First-principles data

## freestanding (100)-oriented tetragonal HfO<sub>2</sub> (P42/nmc) thin film with a thickness of 8 cation layers, indexing cell 3.6 Å × 3.6 Å × 5.2 Å, H<sub>2</sub>O uptake of 1 per 37 Å² per side
r2SCAN+rVV10 results
remark: not checked against measurements; it may have no barrier to the lower form; only metastable
formation energy relative to monoclinic P21/c bulk and gas-phase H<sub>2</sub>O at 0 K: 397.9 meV per cation
relative energy (vs. this slab's lowest-energy structure found): 25 meV per cation

## CCO on Ru(10-11)
RPBE//rev-vdW-DF2 results
remark: the same calculation in rev-vdW-DF2 missed its lab check
formation energy (gas-phase references: CH<sub>4</sub>, H<sub>2</sub>O, H<sub>2</sub>): 2.76 eV

## amorphous Al2O3 between TiN(001) electrodes with 5.2 more O per nm², O atom (bonded to 2 Al at 1.83 to 1.89 Å and 1 La at 2.39 Å; bonded to the added La; 4.2 Å into the amorphous Al2O3 from the electrode's outer plane) at La on Al's site (3.6 Å into the amorphous Al2O3 from the electrode's outer plane) in a stack
PBEsol ΔSCF on r2SCAN geometries results
remark: atoms' shifts narrowly missed their lab check; one small model of the interface; the stack has a lower, rebuilt form; includes a wider rearrangement of the stack; atoms move off their sites; the shift's zero is unsure by a few tenths of an eV
O 1s XPS peak shift toward higher binding energy relative to the mean line of defect-free a-Al<sub>2</sub>O<sub>3</sub> at 3–5.5 Å from the metal: -0.85 eV
O 1s core-level shift in the initial-state approximation, referenced to the average over sites 3–5.5 Å from the metal in defect-free a-Al<sub>2</sub>O<sub>3</sub>: -0.30 eV
O 1s core-level shift due to final-state effects, taking as reference the mean line 3 to 5.5 Å from the metal in the defect-free amorphous Al<sub>2</sub>O<sub>3</sub> layer: -0.55 eV

## unpassivated, adsorbate-free Si(001) surface, 2×1, reaction H2O(g) → OH* + H* (dissociative adsorption) at the two atoms of one dimer (bare Ge and bare Ge), in-plane supercell area 2.36 nm²
RPBE//r2SCAN+rVV10 results
remark: not checked against measurements
reaction energy with the separated reactants as the zero of energy, to the product: -0.68 eV